DFT results

With r2SCAN molecular dynamics, we obtain for a recoiling C atom in C (space group Fd-3m) (bonded to 4 C, 184-atom cell at 0 K, kicked along [-1 -0.32 -0.49], 54° from pointing at a bonded neighbour, on a line that passes 0.4 Å from the C atom 2.9 Å ahead) (remark: not checked against measurements; from the kinematics of one head-on collision with a free atom) a threshold Xe ion energy for any lasting displacement damage of 133 eV and an E_min of electrons to transfer E_d (any surviving defect) of 189 keV. With r2SCAN molecular dynamics, we obtain for the Si PKA in elemental silicon (space group Fd-3m) (T = 0 K, 144 atoms, CN = 4 (Si), initial velocity along [0.33 0.32 1], 30° off the PKA→bonded neighbor vector, impact parameter b = 1.2 Å to Si 2.0 Å ahead) (remark: not checked against measurements; may be too low, as the damage wasn't relaxed; from the kinematics of one head-on collision with a free atom) a threshold Xe ion energy for any lasting displacement damage of 40.8 eV and an E_min of electrons to transfer E_d (any surviving defect) of 245 keV. Calculations on the O PKA in hafnium dioxide (monoclinic baddeleyite, a < b < c, β = 99°, PKA coordinated by 4 Hf, 192-atom supercell at 0 K, recoil direction about 3° from [010] and 48° from the direction to a bonded neighbor, impact parameter 0.4 Å to the O atom 2.7 Å ahead) with r2SCAN molecular dynamics (remark: this method missed its lab check in oxides; may be off, as a trajectory didn't conserve energy well; from the kinematics of one head-on collision with a free atom) yield a threshold Xe ion energy for any lasting displacement damage of 61.2 eV and an E_min of electrons to transfer E_d (any surviving defect) of 151 keV. Calculations on the O PKA in silicon dioxide (α-quartz type, PKA coordinated by 2 Si, 180-atom supercell, 0 K, recoil direction [1 -0.75 -0.25 0.2], 66° from the direction to a bonded neighbor, impact parameter 1.4 Å with the O atom 3.0 Å ahead) with r2SCAN molecular dynamics (remark: this method missed its lab check in oxides; may be off, as a trajectory didn't conserve energy well; from the kinematics of one head-on collision with a free atom) yield a threshold Xe ion energy for any lasting displacement damage of 42.3 eV and an E_min of electrons to transfer E_d (any surviving defect) of 108 keV. Calculations on a recoiling Si atom in SiC (space group P63mc) (4H polytype, on one of the polytype's inequivalent sites, bonded to 4 C, 192-atom cell at 0 K, kicked along [0.83 -1 0.17 -0.06], 51° from pointing at a bonded neighbour, on a line that passes 0.6 Å from the C atom 3.6 Å ahead) with r2SCAN molecular dynamics (remark: not checked against measurements; from the kinematics of one head-on collision with a free atom) yield a threshold Xe ion energy for any lasting displacement damage of 84.6 eV and an E_min of electrons to transfer E_d (any surviving defect) of 439 keV. With r2SCAN molecular dynamics, we obtain for the As PKA in gallium(III) arsenide (space group F-43m) (T = 0 K, 144 atoms, CN = 4 (Ga), initial velocity along [1 0.08 0.09], 55° off the PKA→bonded neighbor vector, impact parameter b = 1.5 Å to Ga 4.5 Å ahead) (remark: not checked against measurements; from the kinematics of one head-on collision with a free atom) a threshold Xe ion energy for any lasting displacement damage of 14.8 eV and an E_min of electrons to transfer E_d (any surviving defect) of 349 keV. With r2SCAN molecular dynamics, we obtain for the N PKA in trisilicon tetranitride (β-Si3N4, 182-atom supercell, T = 0 K, site not on a 3-fold axis, coordinated by 3 Si, initial velocity along [0.21 -0.78 0.57 1], 27° from the vector to a bonded atom, Si lying 1.5 Å along and 0.8 Å off the recoil line) (remark: not checked against measurements; from the kinematics of one head-on collision with a free atom) a threshold Xe ion energy for any lasting displacement damage of 68.0 eV and an E_min of electrons to transfer E_d (any surviving defect) of 134 keV. Calculations on the O PKA in magnesia (space group Fm-3m) (6-fold coordinated by Mg, 184 atoms in the cell, 0 K, knock-on direction ≈3° from [211] and 33° from an outward bond vector, Mg atom 1.8 Å ahead and 1.1 Å off that line) with r2SCAN molecular dynamics (remark: this method missed its lab check in oxides; the pseudopotentials are a few % off in the closest collision; from the kinematics of one head-on collision with a free atom) yield a threshold Xe ion energy for any lasting displacement damage of 183 eV and an E_min of electrons to transfer E_d (any surviving defect) of 377 keV. With r2SCAN molecular dynamics, we obtain for the Ge PKA in germanium (space group Fd-3m) (4-fold coordinated by Ge, 144 atoms in the cell, 0 K, knock-on direction ≈3° from [110] and 37° from an outward bond vector, Ge atom 4.0 Å ahead and 0.2 Å off that line) (remark: not checked against measurements; from the kinematics of one head-on collision with a free atom) a threshold Xe ion energy for any lasting displacement damage of 33.9 eV and an E_min of electrons to transfer E_d (any surviving defect) of 635 keV. With r2SCAN molecular dynamics, we obtain for a recoiling Al atom in Al2O3 (corundum structure, bonded to 6 O, 190-atom cell at 0 K, kicked along [1 -0.81 -0.19 -0.49], 39° from pointing at a bonded neighbour, on a line that passes 0.7 Å from the Al atom 3.1 Å ahead) (remark: this method missed its lab check in oxides; from the kinematics of one head-on collision with a free atom) a threshold Xe ion energy for any lasting displacement damage of 95.1 eV and an E_min of electrons to transfer E_d (any surviving defect) of 457 keV. With r2SCAN molecular dynamics, we obtain for the Si PKA in SiGe (space group F-43m) (144-atom simulation box at 0 K, 4 bonded Ge neighbours, impulse along [1 1 0.17] at 28° to the direction towards one of them, Si atom 3.9 Å forward along the recoil axis and 0.5 Å off it) (remark: not checked against measurements; may depend on the cell's size, as an interstitial ended nearer an image of its vacancy; from the kinematics of one head-on collision with a free atom) a threshold Xe ion energy for any lasting displacement damage of 37.2 eV and an E_min of electrons to transfer E_d (any surviving defect) of 226 keV. With r2SCAN molecular dynamics, we obtain for the N PKA in aluminium nitride (space group P63mc) (WZ, PKA coordinated by 4 Al, 192 atoms, 0 K, [0.19 0.81 -1 0.17] recoil, 14° to a PKA→bonded neighbor vector, impact parameter b = 0.4 Å for Al 1.8 Å downrange) (remark: not checked against measurements; from the kinematics of one head-on collision with a free atom) a threshold Xe ion energy for any lasting displacement damage of 169 eV and an E_min of electrons to transfer E_d (any surviving defect) of 293 keV. With r2SCAN molecular dynamics, we obtain for the O PKA in disilicon dinitride oxide (sinoite phase, lattice parameters c < b < a, knock-on atom bound to 2 Si, supercell of 200 atoms at 0 K, launched roughly 3° from [0-10] and 100° from head-on toward a bonded neighbour) (remark: this method missed its lab check in oxides; from the kinematics of one head-on collision with a free atom) a threshold Xe ion energy for any lasting displacement damage of 32.3 eV and an E_min of electrons to transfer E_d (any surviving defect) of 84.2 keV.